DFT results

An atomically thin sheet of CoI2 was studied in DFT (LDA), where its electronic density of states near the Fermi level (within about 0.2 eV) equals 0.909 states/eV per atom, its DOS spin polarization near E_F equals 92.74 % and its maximum spin magnetic moment on a single atom equals 0.838 μB.

Within DFT-PBE, an atomically thin sheet of NbSe2 (bilayer, 180° twist, Se on top of Nb) is found to have an electronic density of states near the Fermi level (within about 0.2 eV) of 0.887 states/eV per atom.